| Crystal | Case | Theory | Remark | Log10 of the uptake rate on Ru(0001) over that on Al2O3 (250 °C) | Log10 of the uptake rate on Ru(0001) over that on Al2O3 (350 °C) |
|---|---|---|---|---|---|
| pair of bare Ru(0001) and, as its reference, amorphous Al2O3 with 7.2 OH/nm² | initial uptake of trimethylaluminium after the inhibitor acetic acid (100 Pa; a full layer wherever it stays), precursor supplied at 10 Pa | transition-state theory on r2SCAN+rVV10 (no better than guessing on published processes) | this method missed its lab check on sticking probabilities; first steps on ideal surfaces, not a film's selectivity; one patch of a glass that a learned potential made; the slab has a lower form; this approach missed its lab check on selectivity; uptake on Al2O3 is rough; uptake on Ru(0001) may be too low | -6.7 | -6.5 |